| compound | case | theory | result |
|---|---|---|---|
| first transition state of OH⁻-induced aqueous scission of the Si-Si bond in SiH₂(SiH₃)-SiH₃, a silicon cluster model | 2 further explicit waters, etchant at 1 mol/L, associative path; at this point: Si-O forms | ωB97M-V/SMD//B3LYP-D4 | Si(central)–Si(leaving) Wiberg index 0.99; intrinsic atomic orbital (IAO) charge on the Si center 0.30 e; leaving-silicon IAO charge 0.38 e; Wiberg bond index (WBI) for the incipient Si–O bond 0.17 |
| the first transition state in the aqueous oxidation of the Si-Si bond of SiH2(SiH3)-SiH3 (a cluster model of silicon) by HO2⁻ | 6 further explicit waters, etchant at 1 mol/L, multistep oxidation; at this point: Si-O forms | ωB97M-V/SMD//B3LYP-D4 | Si(central)–Si(leaving) Wiberg index 0.98; intrinsic atomic orbital (IAO) charge on the Si center 0.18 e; leaving-silicon IAO charge 0.45 e |
| first intermediate in the aqueous cleavage of the Si-Si bond of SiH2F-SiH3 (a cluster model of silicon) by HF2⁻ with NH4⁺ | 3 further explicit waters, etchant at 1 mol/L, its parts already together, associative path; at this point: adduct | ωB97M-V/SMD//B3LYP-D4 | Si(central)–Si(leaving) Wiberg index 0.96; intrinsic atomic orbital (IAO) charge on the Si center 0.93 e; leaving-silicon IAO charge 0.33 e |
| transition state 2 for oxidative attack of aqueous HO₂⁻ on the Si-Si bond of the Si model cluster SiF₃-SiH₃ | 3 further explicit waters, etchant at 1 mol/L, multistep oxidation; at this point: Si-O forms and 3 H transfers | ωB97M-V/SMD//B3LYP-D4 | Si(central)–Si(leaving) Wiberg index 0.79; intrinsic atomic orbital (IAO) charge on the Si center 1.63 e; leaving-silicon IAO charge 0.19 e; Wiberg bond index (WBI) for the incipient Si–O bond 0.45 |
| second transition state in the aqueous cleavage of the Si-Si bond of Si(OH)3-SiH2CH3 (a cluster model of carbon-doped silicon) by HF | 3 further explicit waters, etchant at 1 mol/L, associative path; at this point: Si-Si breaks and 3 H transfers | ωB97M-V/SMD//B3LYP-D4 | Si(central)–Si(leaving) Wiberg index 0.14; intrinsic atomic orbital (IAO) charge on the Si center 1.95 e; leaving-silicon IAO charge -0.02 e |
| second transition state in the aqueous oxidation of the Si-Si bond of Si(OH)3-Si(SiH3)2GeH3 (a cluster model of SiGe) by H2O2 | 3 further explicit waters, etchant at 1 mol/L, multistep oxidation; at this point: Si-O forms, Si-Si breaks, O-O breaks and H transfer | ωB97M-V/SMD//B3LYP-D4 | Si(central)–Si(leaving) Wiberg index 0.59; intrinsic atomic orbital (IAO) charge on the Si center 1.65 e; leaving-silicon IAO charge -0.16 e |
| second transition state in the aqueous oxidation of the Si-Si bond of Si(OH)3-SiH2SiH3 (a cluster model of silicon) by peracetic acid | 3 further explicit waters, etchant at 1 mol/L, multistep oxidation; at this point: Si-O forms, Si-Si breaks and O-O breaks | ωB97M-V/SMD//B3LYP-D4 | Si(central)–Si(leaving) Wiberg index 0.71; intrinsic atomic orbital (IAO) charge on the Si center 1.58 e; leaving-silicon IAO charge 0.13 e |
| transition state 2 in the aqueous-phase scission of the Si-Si bond of Si(SiH₃)(OH)₂-SiH₃, a cluster model of Si, by the OH⁻ anion | 6 further explicit waters, etchant at 1 mol/L, associative path; at this point: Si-Si breaks | ωB97M-V/SMD//B3LYP-D4 | Si(central)–Si(leaving) Wiberg index 0.38; intrinsic atomic orbital (IAO) charge on the Si center 1.39 e; leaving-silicon IAO charge -0.15 e |